First-principles data

Ir-Pt compound Ir2Pt (P-3m1), (0001)-oriented surface, thickness t = 20.0 Å
functional: DFT (PBEsol)
N(E) within ~0.2 eV of EF: 1.297 states/eV per atom

HoAu2 (I4/mmm)
functional: DFT (r2SCAN)
remark: doubtful
N(E) within ~0.2 eV of EF: 1.056 states/eV per atom
mean carrier speed at the Fermi energy: 2.738 10⁵ m/s
electron spin polarization in an energy window around EF: -68.39 %

Sr-Co-Ga compound SrCo2Ga2, film, in (100) orientation,, about 10 Å thick, with tin in place of the outermost gallium
functional: BEEF-vdW
N(E) within ~0.2 eV of EF: 0.782 states/eV per atom
electron spin polarization in an energy window around EF: -25.23 %
largest on-site spin moment: 1.106 Bohr magnetons

ZrTi3V2C6 (zirconium titanium vanadium carbide) (C2/m), (110)-oriented surface, thickness t = 8.7 Å
functional: hybrid DFT (HSE06)
N(E) within ~0.2 eV of EF: 0.258 states/eV per atom

SrAuAs (strontium gold arsenide) (P-6m2), (11-20)-oriented surface, thickness t = 6.6 Å
functional: DFT (r2SCAN)
N(E) within ~0.2 eV of EF: 0.191 states/eV per atom

Ca-Pd-Bi compound Ca2Pd2Bi (P4/mbm), (100)-oriented surface, thickness t = 3.9 Å
functional: rev-vdW-DF2
N(E) within ~0.2 eV of EF: 0.526 states/eV per atom

Ni2As (nickel arsenide) (Fm-3m), (111)-oriented surface, thickness t = 12.5 Å
functional: HSEsol
N(E) within ~0.2 eV of EF: 0.647 states/eV per atom

Ca3CuN2O (P4/mmm), (110)-oriented surface, thickness t = 7.4 Å
functional: r2SCAN+rVV10
N(E) within ~0.2 eV of EF: 0.603 states/eV per atom

Ca-Zn-Ga compound CaZnGa3 (I4mm), (100)-oriented surface, thickness t = 8.3 Å
functional: DFT (r2SCAN)
N(E) within ~0.2 eV of EF: 0.414 states/eV per atom

PrGeSi (Imma)
functional: DFT (r2SCAN)
remark: doubtful: it relaxed to a cell whose proportions differ from the given one's by over 8%
N(E) within ~0.2 eV of EF: 1.015 states/eV per atom
electron spin polarization in an energy window around EF: 54.13 %
largest on-site spin moment: 2.071 Bohr magnetons

Cu2PSe4 (I-42m), (101)-oriented surface, thickness t = 4.8 Å
functional: DFT (PBEsol)
N(E) within ~0.2 eV of EF: 0.607 states/eV per atom

MoVSe2Te2 (Pm), ultrathin sheet, 3 layers thick
functional: r2SCAN+rVV10
N(E) within ~0.2 eV of EF: 0.357 states/eV per atom
electron spin polarization in an energy window around EF: -46.81 %
largest on-site spin moment: 1.083 Bohr magnetons